crystal & symmetry & system & functional & remark & result \\
\hline
PbZrO2Se & P4/mmm & at 10 GPa & MACE-MPA-0 (machine-learned potential) & - & frequency of the lowest Γ-point optical mode (negative values denote imaginary frequencies) -199.8 cm^-1 \\
Ge5Si7 & P3m1, no. 156 & [1-100] axis strained uniaxially by -1% & HSE06 hybrid DFT & - & calculated bandgap 0.62 eV \\
CdHgZnS3 & P3m1, no. 156 & -2% (0001) biaxial strain & PBE+D3(BJ) & - & energy difference ΔE with respect to the unstrained lattice 5.849 meV atom⁻¹; mean in-plane normal stress in the tension-positive convention -1.973 GPa \\
WSe2 & - & sheet, on the lattice of WS2 & revPBE & without LO-TO splitting & maximum zone-center phonon frequency (no LO-TO splitting) 307 cm^-1 \\